Within HSE06 ΔSCF on r2SCAN+rVV10 geometries, a C atom (bonded to 2 C and Si) of intact adsorbed SiPh(OMe)3 on dried amorphous SiO2, with strained, exposed Si and 1.4 free OH per nm² (coverage 0.69 per nm²) (remark: not checked against measurements; one small patch, and a learned potential made the glass; the surface is metastable, as it has a lower form; at best metastable, as a reacted form is lower) is found to have a core-level C 1s binding-energy shift (relative to C bonded to 2 C and Si in gaseous SiPh(OMe)3) of 0.88 eV.